Simulation summary

With HSE06+SOC, we obtain for p-type carriers in halite (table salt) a 300 K Seebeck coefficient when doped to 1e+18 carriers per cubic centimeter of 687 μV/K, a 300 K Seebeck coefficient when doped to 1e+19 carriers per cubic centimeter of 489 μV/K, a 300 K Seebeck coefficient when doped to 1e+20 carriers per cubic centimeter of 295 μV/K and a 300 K Seebeck coefficient when doped to 1e+21 carriers per cubic centimeter of 135 μV/K.
With r2SCAN+U, we obtain for tetragonal Gd<sub>2</sub>Ni<sub>2</sub>O<sub>5</sub> (space group P4/mmm) (remark: has imaginary modes; without LO-TO splitting) an ω<sub>max</sub>(Γ) of 710 cm-1.
Calculations on monoclinic VS<sub>3</sub>O<sub>9</sub> (space group Cc) with r2SCAN+U yield a mean phonon frequency ⟨ω⟩ for V atoms of 254 cm-1, a mean phonon frequency ⟨ω⟩ for S atoms of 570 cm-1 and a mean phonon frequency ⟨ω⟩ for O atoms of 491 cm-1.
With r2SCAN+U, we obtain for BaMn2V2O8 (space group I41/acd) (at 300 K) a cutoff frequency for 50% of the phonon heat transport of 49 cm-1 and a cutoff frequency for 90% of the phonon heat transport of 193 cm-1.